r²SCAN predicts that a neutral Nb vacancy in Ba3ZnNb2O9 (P-3m1) (Nb-rich) has a formation energy of 13.70 eV.

r²SCAN gives a neutral selenium vacancy defect ($\mathrm{Vac_{Se}}$) in SrSeO$_{4}$ (No. 14) (Se-rich) a formation energy of 6.37 eV.

r²SCAN gives a neutral Ni vacancy in WNiP2 (P63/mmc) (Ni-rich) a formation energy of 1.02 eV.

r²SCAN+U predicts that a neutral O vacancy in rhombohedral BiFeO3 (R3c) (O-rich) has a formation energy of 3.84 eV.

r²SCAN predicts that a neutral cadmium vacancy defect ($\mathrm{Vac_{Cd}}$) in Mg$_{30}$CdZnO$_{32}$ (No. 123) (Cd-rich) has a formation energy of 3.16 eV.

r²SCAN+rVV10 gives a neutral yttrium vacancy defect ($\mathrm{Vac_{Y}}$) in Y$_{2}$ZnSe$_{4}$ spinel (Y-rich) a formation energy of 8.52 eV.

r²SCAN predicts that a neutral zirconium vacancy defect ($\mathrm{Vac_{Zr}}$) in Ni$_{2}$ZrSb (No. 194) (Zr-rich) has a formation energy of 3.75 eV.

r²SCAN predicts that a neutral antimony vacancy defect ($\mathrm{Vac_{Sb}}$) in SrRh$_{6}$Sn$_{3}$Sb (No. 187) (Sb-rich) has a formation energy of 4.23 eV.

r²SCAN gives a neutral yttrium vacancy defect ($\mathrm{Vac_{Y}}$) in Y$_{2}$Si$_{3}$O$_{3}$N$_{4}$ (No. 113) (Y-rich) a formation energy of 10.67 eV.

r²SCAN gives a neutral O vacancy in Sr3CuIrO6 (C2/c) (site 8f at 0.06 0.34 0.04, O-rich) a formation energy of 3.59 eV.

r²SCAN gives a neutral Bi vacancy in Bi2O2S (Pnnm) (Bi-rich) a formation energy of 4.49 eV.

r²SCAN gives a neutral zinc vacancy defect ($\mathrm{Vac_{Zn}}$) in Hf$_{2}$Zn (No. 139) (Zn-rich) a formation energy of 1.66 eV.

r²SCAN predicts that a neutral O vacancy in YAlO3 (Pnma) (site 4c at 0.48 0.25 0.58, O-rich) has a formation energy of 7.08 eV.

r²SCAN predicts that a neutral nitrogen vacancy defect ($\mathrm{Vac_{N}}$) in Sm$_{4}$N$_{2}$S$_{3}$ (No. 12) (N-rich) has a formation energy of 3.27 eV.

r²SCAN predicts that a neutral tin vacancy defect ($\mathrm{Vac_{Sn}}$) in La$_{3}$CuSnS$_{7}$ (No. 173) (Sn-rich) has a formation energy of 3.89 eV.

r²SCAN gives a neutral O vacancy in Gd2Si2O7 (Pnma) (site 4c at 0.08 0.25 0.44, O-rich) a formation energy of 5.93 eV.